Calculated properties

| Formula | Case | Method | Remark | Result |
|---|---|---|---|---|
| CH3Cl* → CH3* + Cl* on Mo(321) | - | harmonic transition-state theory on rev-vdW-DF2 | this method missed its lab check on barriers | log10(kf/s⁻¹) at 200 °C 11.5; log10(kf/s⁻¹) at 300 °C 11.7; log10(kf/s⁻¹) at 400 °C 11.9; log10 of the site-normalized backward rate constant in s⁻¹ at unit coverages, 300 °C -12.5; log10 of the reactive sticking probability at 300 °C 0.0 |
| reaction Ru(PhEt)* → Ru(cyclo[C(CHCH3)CHCHCHCHCH])* + H* on Ru(0001) | PhEt: ethylbenzene | harmonic transition-state theory on RPBE//rev-vdW-DF2 | - | log10(kf/s⁻¹) at 200 °C 2.2; log10(kf/s⁻¹) at 300 °C 4.0; log10(kf/s⁻¹) at 400 °C 5.3; log10 of the site-normalized backward rate constant in s⁻¹ at unit coverages, 300 °C 7.1 |